formula; symmetry; method; remark; energy above hull (E_hull) [meV/atom]; theoretical density [g/cm3]; ΔH_f (incl. SOC) [eV per atom]
InPrK₂I₆; R3; r2SCAN+rVV10; 4f levels left out; 72; 3.89; -1.378